Simulation summary

Q: What does r2SCAN give for interfacial Al at coincident Rh(111)/TiN(001) (ground-state solute site, one solute per 1.00 nm² of interface, lattice-matched at 16:11 surface cells with a 4.3° twist, TiN strained by 2.4% and -0.8%) (remark: an idealized interface, with no sites tried inside the TiN)?
A: The shortest Al-Rh distance from the solute is 2.57 Å, the net atomic charge of the Al solute (Bader) is 2.07 e and the Voronoi polyhedral volume of the Al solute atom is 14.0 Å^3.